formula, space group, system, theory, computed smallest direct gap [eV]
trigonal InAl5N6, P31m, on the lattice of GaAl5N6, DD-RSH-CAM, 5.461
cubic platinum dinitride, Pa-3, -, HISS, 3.755
SrAuH3, R3m, on the lattice of BaAuH3, LDA (VWN), 2.262
monoclinic CsRb5Au2Br4, C2/m, -1.5% biaxial strain in the (001) plane, evGW@r²SCAN, 6.016
Au2Cu2TiS4, I-42m, -, HISS, 2.697
rhombohedral ScGaN2, R-3m, +1% uniaxial strain along [0001], r²SCAN, 3.246
monoclinic KNaYScTe4, P2/m, -, HISS, 2.070
orthorhombic LiAgTe, Cmme, -, r²SCAN, 2.686